Calculated properties

We ran B2GP-PLYP-D3(BJ)//ωB97X-D3(BJ) on the gas-phase dissociative ionization e⁻ + SnMe3(OiPr) → SnMe2(OiPr)⁺ + CH3 + 2 e⁻ (remark: not checked against measurements) and found that its 0 K thermochemical limit for the reaction is 9.22 eV.

When substitutional P on the Ca site in fluorite CaF2 is calculated with r2SCAN (remark: a lower state may be missing), the number of unpaired electrons (q = -5) is 0.0.

When PH2⁻ formation through loss of neutral SH in DEA to gaseous PH2(SH) is calculated with PBE0-D3(BJ)//ωB97X-D3(BJ) (remark: not checked against measurements), the 0 K thermochemical limit for the reaction is 1.66 eV.

When Ti(NH2)Cl4(a) → Ti(NH2)Cl3(a) + Cl(a) on TiN(100)-N/Ti is calculated with optB88-vdW//rev-vdW-DF2 (remark: the same calculation in rev-vdW-DF2 missed its lab check), the activation barrier relative to the adsorbed reactant is 0.70 eV.

We ran ωB97X-D3(BJ) on gaseous SiH3SiCl3 and found that its dipole moment is 1.57 D.

We ran harmonic transition-state theory on r2SCAN+rVV10//rev-vdW-DF2 on the reaction Ru(chd)(CO)3* → Ru(chd)(CO)2* + CO* on Al-terminated RuAl(100) (chd: 1,3-cyclohexadiene) (remark: the same calculation in rev-vdW-DF2 missed its lab check on barriers; DFT didn't follow the whole path) and found that its base-10 logarithm of the per-site reverse rate constant in s⁻¹ at 300 °C and unit coverages is -3.8 and its log10 of the reactive sticking coefficient at 300 °C is -0.1.

When substitutional W on the B site in c-BP (charge -1, no free-carrier scattering) is calculated with r2SCAN + T-matrix and Boltzmann transport (remark: this method missed its lab check on dopants that give free carriers), the n_defect for a 10% reduction in κL at 300 K is 8.5e+17 cm⁻³ and the n_defect for a 50% reduction in κL at 300 K is 1.9e+19 cm⁻³.

When the reaction SiHCl3(g) → SiHCl2* + Cl* (dissociative adsorption) at two neighbouring rebonded atoms at a step's foot (bare Ge and bare Ge) on otherwise H-covered Si(001)-(2×1) with SB steps (rebonded) (4.73 nm² cell) is calculated with r2SCAN+rVV10, the length of the newly formed Si-Ge bond in the product is 2.38 Å and the length of the newly formed Cl-Ge bond in the product is 2.19 Å.

When the Ti-terminated C49 TiSi2(010) / 3.2 O atoms per nm² / Si2-terminated C49 TiSi2(010) junction (listed from the bottom up, close-packed rows parallel) is calculated with RPBE (remark: the same calculation in r2SCAN missed its lab check; an idealized interface), the W_sep at the weakest cut is 1.85 J/m2.

When a Ga atom (bonded to 4 O; 3.65 Å from the defect) at an O vacancy holding two H (charge 0; as two H on metals; the missing O was bonded to 2 Ga and 1 Zn; nearest metals Ga at 1.7 Å, Ga at 1.9 Å, Zn at 3.4 Å, In at 3.9 Å and Ga at 4.1 Å) in amorphous InGaZnO4 of low density (5.24 g/cm³) is calculated with r2SCAN (remark: such values missed their lab check; a learned potential made the glass), the ⁷¹Ga QCC (C_Q) is -10.2 MHz and the quadrupolar asymmetry parameter ηQ is 0.46.

We ran RPBE//r2SCAN+rVV10 on the reaction O-H* + InMe3 → O-InMe2* + CH4 (first ligand exchange) on hydroxyl-covered α-Al2O3(0001) surface bearing 15.3 bridging OH groups nm⁻² (1.37 nm² cell) (remark: not checked against measurements) and found that its adsorption energy before reaction (negative if bound) is 0.03 eV, its reaction energy from separated reactants to separated products is -0.64 eV, its reaction energy for the lowest-energy site found, between separated reactants and separated products is -0.70 eV, its E_rxn with the gaseous product still adsorbed, relative to the separated reactants is -0.49 eV and its energy needed to release the adsorbed product into the gas phase is -0.15 eV.

When Tc on Zr's site in monoclinic ZrO2 [P21/c] (in its lowest form at each charge) is calculated with DD-r2SCAN (remark: the supercell may bias an open shell's anisotropy; not checked against measurements), the P_min (q = +1, EF at VBM), lowest principal value of the elastic dipole tensor Pij (P > 0 for expansion) is -11.6 eV, the intermediate principal value of the force dipole tensor (elastic dipole, positive for dilation of the crystal) in the +1 charge state, EF at the valence band top is -9.0 eV and the largest eigenvalue of the defect force-dipole tensor at charge +1, with the Fermi level at the valence band edge (positive when the defect expands the lattice) is -6.0 eV.

When the gas-phase reaction GaMe2(OSiH3) → GaMe2 + OSiH3 is calculated with PBE0-D3(BJ), the r(Ga-O), leaving ligand, reactant geometry is 1.798 Å, the total Mayer-Wiberg bond order to the leaving ligand is 0.79, the relaxed stretching force constant of the bond being broken is 323 N/m, the q_Bader(LG), reactant (LG = leaving group) is -0.71 e and the bond snapping energy (electronic, unrelaxed fragments) is 486 kJ mol⁻¹.

We ran RPBE//rev-vdW-DF2 on the reaction Ru(C2H5)Cp(CO)2* → Ru(CH3CH)Cp(CO)2* + H* on Ru(0001) (remark: this method puts whole depositions too far uphill) and found that its energy of reaction with all species adsorbed separately is -0.36 eV.

We ran LDA on AbA/BcB/AbA/BaB/AbA-stacked 5-layer WSe2 (sites lettered from the bottom, anions in capitals) (remark: not checked against measurements) and found that its VBM relative to the vacuum level above is -5.046 eV and its conduction band edge with respect to the vacuum level above the slab is -4.100 eV.

We ran rev-vdW-DF2//r2SCAN+rVV10 on O3 on 4H-polytype SiC(0001) whose top Si atoms each carry one OH (coverage 1.02 per nm², intact) (remark: not checked against measurements; the gap nearly closes, so it's sensitive to the cell and method; an idealized termination) and found that its ΔE_ads (negative means binding) is -0.22 eV.

When gaseous MoOClBr⁺ (doublet, cation of: bromochlorooxomolybdenum) is calculated with ωB97X-D3(BJ), the zero-point energy correction is 0.156 eV.

When N on O's site in amorphous In-Ga-Zn oxide (In:Ga:Zn = 1:1:2) (at an O site originally bonded to Ga at 1.92 Å, Zn at 1.94 Å, Zn at 2.03 Å, In at 2.20 Å) is calculated with HISS (remark: a learned potential made the glass; not checked against measurements, and a related check on crystals missed; a single hole may be bound too weakly; one site in one model), the (0/1+) donor level below the conduction band is 1.52 eV, the (1−/0) acceptor level below the conduction band is 1.47 eV, the (0/1+) donor level above the valence band is 1.86 eV and the (1−/0) acceptor level above the valence band is 1.90 eV.

When substitutional Al on the Ti site in rutile (TiO2) (charge 0, spin 1/2, about C1 symmetry, nucleus: O with 3 Ti at 1.95 to 1.96 Å, 2.73 Å from the atom with the most spin, mean of 2 alike) is calculated with DD-PBE0 on HSE06 geometries, the ¹⁷O hyperfine coupling (Axx + Ayy + Azz)/3 is -2.93 MHz, the ¹⁷O dipolar hyperfine coupling T (A∥ = a_iso + 2T) is -4.49 MHz, the ¹⁷O quadrupolar coupling constant CQ is 1.55 MHz and the local spin population from Voronoi analysis is 0.025 electrons.

When an O atom (bonded to 3 In and 1 Zn at 2.03 to 2.21 Å) in indium zinc oxide (amorphous, 5 In per 1 Zn) (defect-free, quenched sample 2) is calculated with LAK on r2SCAN geometries (remark: such values missed their lab check; a learned potential made the glass), the ¹⁷O quadrupolar coupling constant C_Q is -1.65 MHz.

When the band of the antisymmetric deformation of SiH3 bonded to Ge (mixed with the antisymmetric deformation of SiH3 bonded to Si; 2 modes per cell) at the reacting site after the step Si2H6(g) → SiH3* + SiH3* (at the two atoms of one dimer (bare Si and bare Ge)) on Si(001)-2×1 with all other surface sites capped by H (2.4 nm² cell) is calculated with rev-vdW-DF2 (remark: not checked against measurements; the product may have lower forms), the IR intensity per cell with the field normal to the surface is 0.9 km/mol.

We ran r2SCAN+rVV10//rev-vdW-DF2 on *Mo(NH2)F6 + *H → *Mo(NH2)F5 + *HF over Mo/N-terminated β-phase Mo2N(001) (remark: this method puts whole depositions too far uphill; may include the slab's own magnetism) and found that its energy of reaction with all species adsorbed separately is 0.44 eV.

When the reaction cyclo[CH(O)CHCHCHCH]* → (Cp)* + O* on Rh(211) is calculated with harmonic transition-state theory on optB88-vdW//rev-vdW-DF2 (remark: the same calculation in rev-vdW-DF2 missed its lab check on barriers), the log10 of the forward rate constant in s⁻¹ at 200 °C is 7.3, the log10 of the forward rate constant in s⁻¹ at 300 °C is 8.3, the log10 of the forward rate constant in s⁻¹ at 400 °C is 9.0 and the base-10 logarithm of the per-site reverse rate constant in s⁻¹ at 300 °C and unit coverages is -0.4.

When the etch step (*N)3SiF + CHF3(g) → (*N)2SiF2 + *N(CHF2) (CHF3 breaking the Si-N back bond) on F/NH-terminated a-Si3N4 (4.3 F/nm², 4.3 NH/nm²) (at the Si that starts bonded to F at 1.58, N at 1.73, N at 1.77 and N at 1.80 Å, whose 1.73 Å bond breaks, 1.16 nm² cell) is calculated with transition-state theory on r2SCAN+rVV10 (remark: this method missed its lab check on barriers; a lower path may exist; its edge-sharing tetrahedra may be unusually reactive; one patch of a glass that a learned potential made; one site of one small amorphous model; the surface is metastable, as it has a lower form), the log10 of the forward rate per vacant site (s⁻¹) from the gas at a reactant partial pressure of 1 Torr and 25 °C is -44.2, the log10 of the forward rate per vacant site (s⁻¹) from the gas at a reactant partial pressure of 1 Torr and 250 °C is -24.3, the log10 of the forward rate per vacant site (s⁻¹) from the gas at a reactant partial pressure of 1 Torr and 600 °C is -13.6, the log₁₀ of the surface reaction rate constant k (s⁻¹) from the adsorbed state at 25 °C is -39.0, the log₁₀ of the surface reaction rate constant k (s⁻¹) from the adsorbed state at 250 °C is -17.1 and the log₁₀ of the surface reaction rate constant k (s⁻¹) from the adsorbed state at 600 °C is -5.4.